{"formula": "Ba1 Bi2 O4", "sg": "#12", "xc": "a photodiode's simulation (drift-diffusion, with HSE06's gap and AMSET on r2SCAN's bands)", "photodiode 3 dB bandwidth [GHz]": 1.34, "bandwidth-efficiency product [GHz]": 1.34, "saturation current density J_sat [A/cm²]": 270.5, "quantum efficiency η at λ = 266 nm [%]": 100}
{"formula": "Hf2 Ir1 Tc1", "sg": "#225", "case": "(110) face", "xc": "r²SCAN", "E_vac − EF [eV]": 4.47}
{"formula": "Ba2 C6 Ca1 N6 O6", "sg": "#148", "xc": "BSE on r2SCAN", "nitrogen K-edge XANES linear dichroic signal [Mb]": 8.13, "energy of the first N K-edge peak below the conduction band minimum (BSE) [eV]": 3.0}
{"formula": "Ca1 Cr1 Nb1 O6 Sr1", "sg": "#7", "xc": "r2SCAN+U", "remark": "without scattering by spins", "a-axis lattice thermal conductivity κ_lat at 600 K (r2SCAN+U, phonon BTE) [W/m·K]": 2.67, "b-axis lattice thermal conductivity κl at T = 600 K from Boltzmann transport theory at the r²SCAN+U level [W/m·K]": 2.60, "c-axis lattice thermal conductivity at 600 K from the Boltzmann transport equation with r2SCAN+U [W/m·K]": 2.66, "maximum directional κL at 600 K from the r2SCAN+U phonon Boltzmann transport equation [W/m·K]": 2.68, "directionally averaged isotopically pure lattice thermal conductivity κ_lat at 600 K from the Boltzmann transport equation with r²SCAN+U [W/m·K]": 2.65}
{"formula": "Co1 Ga4", "sg": "#166", "xc": "Meep, on r2SCAN", "193 nm extinction ratio as a wire-grid polarizer [dB]": 11.2, "WGP transmittance at 193 nm [%]": 27}
{"formula": "C1 P1 Ru2 Y1", "sg": "#63", "xc": "r²SCAN", "formation energy [eV/atom]": -0.78}
{"formula": "Ca3Ga2Sn2SiO12", "sg": "I41/acd", "xc": "r²SCAN", "κ_lat along the a axis at room temperature from the phonon Boltzmann equation in r2SCAN [W/m·K]": 5.43, "b-axis lattice thermal conductivity at room temperature from the Boltzmann transport equation with r2SCAN [W/m·K]": 5.43, "lattice thermal conductivity along the c axis at room temperature (BTE, r2SCAN) [W/m·K]": 7.19, "phonon mean-free-path at a normalised accumulated thermal conductivity of 0.5 at room temperature (Peierls–Boltzmann equation, r²SCAN) [nm]": 55.2, "Tr(κL)/3 of the isotopically pure material at room temperature (BTE, r2SCAN functional) [W/m·K]": 6.07, "four-phonon contribution to the total scattering rate of heat-carrying phonons at room temperature (BTE, r2SCAN) [%]": 4.4}
{"formula": "Dy1 Pd1 Zn1", "sg": "#189", "xc": "r²SCAN", "cell volume per atom [Å³ per atom]": 19.3}
{"formula": "CrTaO4", "sg": "I41md", "xc": "r²SCAN", "maximum atomic magnetic moment μ_max [μ_B]": 2.40, "μ_0M_s [T]": 0.00, "E(lowest non-FM order) − E(FM) [meV per magnetic atom]": -3}
{"formula": "Hg2 Mn1 Th6", "sg": "#189", "case": "(10-10) face", "xc": "r²SCAN", "specific surface energy [J/m^2]": 0.98}
{"formula": "BaNd2CuO5", "sg": "P4/mbm", "xc": "HSE", "remark": "4f levels left out", "theoretical direct band gap [eV]": 3.88, "theoretical band gap with SOC [eV]": 3.59}
{"formula": "Be1 Er6 S5", "sg": "#12", "xc": "r²SCAN", "remark": "4f moments left out", "net magnetization [μB per atom]": 0.00}
{"formula": "Pb3Dy14S24", "sg": "C2", "xc": "HSE", "remark": "4f levels left out", "theoretical direct band gap [eV]": 2.91, "theoretical band gap with SOC [eV]": 2.76}
{"formula": "Be1 Li2 S4 Si1", "sg": "#82", "case": "(100) face", "xc": "r²SCAN", "ionization potential (IP) [eV]": 6.62}
{"formula": "Bi3InSe6", "sg": "R3m", "xc": "rev-vdW-DF2", "cell volume per atom [Å³ per atom]": 28.1}
{"formula": "C4 F6 Hg1", "sg": "#2", "xc": "HSE06+D3", "theoretical Eg [eV]": 4.97}
{"formula": "MgZn4Te5", "sg": "P3m1", "xc": "HSEsol", "remark": "without LO-TO splitting", "highest Γ-point phonon frequency [cm⁻¹]": 303}
{"formula": "As3 Be2 P1 Sn2", "sg": "#5", "xc": "strained cells' levels (r2SCAN, without spin-orbit coupling)", "deformation potential constant E1 for electrons [eV]": 1.3}
{"formula": "CrZr2O6", "sg": "P-1", "xc": "r2SCAN+U", "MFP above which phonons contribute half of κL at room temperature from the Boltzmann transport equation with r²SCAN+U [nm]": 18.9, "four-phonon contribution to the total scattering rate of heat-carrying phonons at room temperature (BTE, r2SCAN+U) [%]": 2.5}
{"formula": "α-diantimony tritelluride", "xc": "r2SCAN+rVV10", "κ_lat along the a axis at room temperature from the phonon Boltzmann equation in r2SCAN [W/m·K]": 2.05, "b-axis lattice thermal conductivity at room temperature from the Boltzmann transport equation with r2SCAN [W/m·K]": 2.05, "lattice thermal conductivity along the c axis at room temperature (BTE, r2SCAN) [W/m·K]": 0.71, "phonon mean-free-path at a normalised accumulated thermal conductivity of 0.5 at room temperature (Peierls–Boltzmann equation, r²SCAN) [nm]": 14.9, "Tr(κL)/3 of the isotopically pure material at room temperature (BTE, r2SCAN functional) [W/m·K]": 1.61, "four-phonon contribution to the total scattering rate of heat-carrying phonons at room temperature (BTE, r2SCAN) [%]": 9.2, "measured": "thermal conductivity 4 W/(m K) (in the basal plane, bulk, approximate), thermal conductivity 1.6 W/(m K) (single crystal, 2.1e+20 carriers per cm³, along c, 300 K, p-type)"}
{"formula": "Ba3 Ca2 O12 Sr1 W2", "sg": "#6", "xc": "r2SCAN+rVV10", "formation energy [eV/atom]": -3.13}
{"formula": "double perovskite Ba2YReO6", "case": "(100) face", "xc": "r²SCAN", "specific surface energy [J/m^2]": 1.14}
{"formula": "O1 P1 Y1 Zn1", "sg": "#166", "xc": "HSE", "lattice thermal conductivity along the most conductive direction at room temperature from the Boltzmann transport equation with HSE06 [W/m·K]": 8.72}
{"formula": "Ge1 N2 Ti3", "sg": "#194", "xc": "G0W0@r2SCAN", "G0W0 quasiparticle lifetime of electrons 2 eV above the Fermi level [fs]": 3.7, "inelastic mean free path of electrons at 2 eV from one-shot GW [nm]": 0.7, "inelastic mean free path of electrons at 5 eV from one-shot GW [nm]": 0.3, "G0W0 quasiparticle lifetime of holes 2 eV below the Fermi level [fs]": 5.3, "hot-hole inelastic mean free path λh at 2 eV from one-shot GW [nm]": 2.8}